Calculated properties

alpha-WP2, Si_P center (8-fold site), 1 in 24 | SOGGA | near-Fermi-level density of states (DOS, window half-width ≈ 0.4 eV) 0.329 states/eV per atom
rhombohedral intermetallic RhPt3Al4 (space group R3), Zn_Al center (next to 6 Al, 5 Pt and 2 Rh), 1 in 16 | r²SCAN | near-Fermi-level density of states (DOS, window half-width ≈ 0.4 eV) 0.407 states/eV per atom
trigonal niobium tungsten tin sulfide NbW2SnS8 (space group P3m1), v_S (q = 0) center (site 1 of 8), 36-atom cell | HSE12s+SOC | near-Fermi-level density of states (DOS, window half-width ≈ 0.4 eV) 0.217 states/eV per atom
tetragonal barium rhodium boride BaRh2B2 (space group I4/mmm), v_Rh (q = 0) center, 25-atom cell | r²SCAN+SOC | near-Fermi-level density of states (DOS, window half-width ≈ 0.4 eV) 0.345 states/eV per atom
monoclinic hafnium zirconium nitride Hf4Zr3N7 (space group C2/m) | r²SCAN+SOC | near-Fermi-level density of states (DOS, window half-width ≈ 0.4 eV) 0.311 states/eV per atom
brownmillerite GaMnSr2O5, v_Mn (q = 0) center, 36-atom cell | r²SCAN | near-Fermi-level density of states (DOS, window half-width ≈ 0.4 eV) 0.101 states/eV per atom | spin polarisation near the Fermi level 96.07 % | net spin magnetisation per cell 9 μB | maximum atom-resolved spin moment 2.639 μB
Y4ZnN3 (space group P63/mmc), neutral Y vacancy (6-fold site), 48-atom cell | r²SCAN+D3(BJ) | near-Fermi-level density of states (DOS, window half-width ≈ 0.4 eV) 0.381 states/eV per atom
B2 AlRh | v2-sregTM | near-Fermi-level density of states (DOS, window half-width ≈ 0.4 eV) 0.318 states/eV per atom
trigonal intermetallic YScPd (space group P31m), v_Pd (q = 0) center (9-fold site), 27-atom cell | r²SCAN | near-Fermi-level density of states (DOS, window half-width ≈ 0.4 eV) 1.087 states/eV per atom
rhombohedral lithium iridium chloride Li2IrCl6 (space group R-3) | LDA | near-Fermi-level density of states (DOS, window half-width ≈ 0.4 eV) 0.664 states/eV per atom | maximum atom-resolved spin moment 0.000 μB
Mo2Si (space group I4/mcm), neutral O interstitial, 24-atom cell | GGA-PBEsol | near-Fermi-level density of states (DOS, window half-width ≈ 0.4 eV) 0.654 states/eV per atom
cubic perovskite BaNbO3 (space group Pm-3m), Ti substituting for Nb, 25% Ti | optB86b-vdW | near-Fermi-level density of states (DOS, window half-width ≈ 0.4 eV) 0.260 states/eV per atom
orthorhombic tantalum niobium iron boride TaNbFe2B2 (space group Amm2), Ga_B center (site 1 of 2), 1 in 10 | GGA-PBEsol | near-Fermi-level density of states (DOS, window half-width ≈ 0.4 eV) 0.442 states/eV per atom | spin polarisation near the Fermi level -12.17 % | net spin magnetisation per cell 19.34 μB | maximum atom-resolved spin moment 2.254 μB
tetragonal RhLaAsO (space group P4/nmm), v_Rh (q = 0) center, 32-atom cell | HSE06 | near-Fermi-level density of states (DOS, window half-width ≈ 0.4 eV) 0.296 states/eV per atom
tetragonal hafnium silicide Hf3Si2 (space group P4/mbm), Pt_Hf center (4-fold site), 1 in 24 | r²SCAN | near-Fermi-level density of states (DOS, window half-width ≈ 0.4 eV) 0.593 states/eV per atom
hexagonal niobium zinc aluminum carbide Nb4ZnAlC2 (space group P-6m2), N_C center, 1 in 8 | GGA-PBEsol | near-Fermi-level density of states (DOS, window half-width ≈ 0.4 eV) 0.440 states/eV per atom